[HSE06 ΔSCF on r²SCAN+rVV10 geometries] bare a-Al2O3, Cl atom (bonded to Al, and to Al of the surface; Cl-Al 2.28 Å, Cl-surface Al 2.29 Å) of intact adsorbed AlCl3, coverage 0.90 per nm² (remark: its lab check passed, but had no case like this; one small patch, and a learned potential made the glass; partly dissociated, with a bond stretched by over 18%; a bond of the surface opens): EB(Cl 2p3/2) (adsorbate-free surface E_vac = 0, calibrated to one experimental line) = 205.97 eV
[HSE06 ΔSCF on r²SCAN+rVV10 geometries] clean β-Ga2O3(010) slab, Cl atom (in Cl3Ti; bonded to Ti) of the adsorbed product of the step TiCl4 → TiCl3* + Cl*, coverage 0.73 per nm² (remark: its lab check passed, but had no case like this; the surface is metastable, as it has a lower form; the product may have lower forms): EB(Cl 2p3/2) (adsorbate-free surface E_vac = 0, calibrated to one experimental line) = 205.11 eV
[PBEsol ΔSCF on r²SCAN+rVV10 geometries] clean Ta(110), Cl atom (bonded to Mo, and to 3 Ta of the surface; one of 4 alike) of intact adsorbed MoCl5, coverage 0.81 per nm² (remark: its lab check passed, but had no case like this; at best metastable, as a reacted form is lower): Cl 2p3/2 BE (vs. EF, one-point calibration to experiment) = 200.03 eV
[r²SCAN ΔSCF on r²SCAN+rVV10 geometries] bare TiN(100), Cl atom (bonded to Ti of the surface) of the adsorbed product of the step WCl5 → WCl4* + Cl*, coverage 0.86 per nm² (remark: its lab check passed, but had no case like this; may be in another magnetic state; the product may have lower forms): Cl 2p3/2 BE (vs. EF, one-point calibration to experiment) = 197.85 eV
[PBEsol ΔSCF on r²SCAN+rVV10 geometries] clean cubic TaN(100) in a distorted geometry, Cl atom (bonded to Mo, and to Ta of the surface; Cl-Mo 2.44 Å, Cl-surface Ta 2.41 Å; one of 2 alike) of intact adsorbed MoCl5, coverage 0.65 per nm² (remark: its lab check passed, but had no case like this; the thin slab distorts; the surface is metastable, as it has a lower form; may be in another magnetic state; the slab is probably too thin, so it may be 0.4 eV off): Cl 2p3/2 BE (vs. EF, one-point calibration to experiment) = 199.29 eV
[r²SCAN ΔSCF on r²SCAN+rVV10 geometries] clean AlN(10-10) slab, Cl atom (bonded to Cl) of intact adsorbed Cl2, coverage 1.08 per nm² (remark: its lab check passed, but had no case like this; at best metastable, as a reacted form is lower): EB(Cl 2p3/2) (adsorbate-free surface E_vac = 0, calibrated to one experimental line) = 202.25 eV
[r²SCAN ΔSCF on r²SCAN+rVV10 geometries] hydroxylated m-HfO2(-111) termination (per nm²: 2.3 terminal OH, 2.3 μ-OH, 2.3 H2O), Cl atom (in Cl3Si; bonded to Si) of reacted SiCl4 (split into Cl3Si (on Hf and O) and Cl (with no bond to the surface)), coverage 0.76 per nm² (remark: its lab check passed, but had no case like this; other products may be lower): EB(Cl 2p3/2) (adsorbate-free surface E_vac = 0, calibrated to one experimental line) = 203.13 eV
[r²SCAN ΔSCF on r²SCAN+rVV10 geometries] bare Ge(100), with buckled dimers (p(2×2)), Cl atom (in Cl3Zr; bonded to Zr, and to Ge of the surface) of the adsorbed product of the step ZrCl4 → ZrCl3* + Cl*, coverage 0.78 per nm² (remark: its lab check passed, but had no case like this; the product may have lower forms): EB(Cl 2p3/2) (adsorbate-free surface E_vac = 0, calibrated to one experimental line) = 203.43 eV
[r²SCAN ΔSCF on r²SCAN+rVV10 geometries] clean C54-TiSi2(001) slab, Cl atom (bonded to Ti of the surface; Cl-surface Ti 2.26 Å; one of 2 alike) of reacted GeCl4 (split into Ge (on Si) and 4 × Cl (on Ti)), coverage 0.64 per nm² (remark: its lab check passed, but had no case like this; the thin slab distorts; the surface is metastable, as it has a lower form; other products may be lower): Cl 2p3/2 BE (vs. EF, one-point calibration to experiment) = 197.92 eV
[PBEsol ΔSCF on r²SCAN+rVV10 geometries] adsorbate-free wurtzite-type ZnO(10-10), Cl atom (in Cl3Si; bonded to Si; Cl-Si 2.07 Å; one of 2 alike) of the adsorbed product of the step Si2Cl6 → SiCl3* + SiCl3* (SiCl3 = trichlorosilyl), coverage 0.75 per nm² (remark: its lab check passed, but had no case like this; the product may have lower forms): EB(Cl 2p3/2) (adsorbate-free surface E_vac = 0, calibrated to one experimental line) = 204.51 eV
[r²SCAN ΔSCF on r²SCAN+rVV10 geometries] clean Al(111), Cl atom (bonded to Al of the surface; one of 2 alike) of reacted Cl2 (split into 2 × Cl (on Al)), coverage 0.91 per nm² (remark: its lab check passed, but had no case like this; other products may be lower): Cl 2p3/2 BE (vs. EF, one-point calibration to experiment) = 198.04 eV
[PBEsol ΔSCF on r²SCAN+rVV10 geometries] Si0.5Ge0.5(100)(2×1) surface with one chlorine atom bonded to each end of every dimer, surface Cl atom (bonded to Si, and to Hf of the adsorbate; 0.9 Å below the adsorbate-free surface's top heavy atom) beside intact adsorbed Hf(NMe2)4, coverage 0.82 per nm² (remark: its lab check passed, but had no case like this; one random arrangement of the alloy; at best metastable, as a reacted form is lower): EB(Cl 2p3/2) (adsorbate-free surface E_vac = 0, calibrated to one experimental line) = 204.26 eV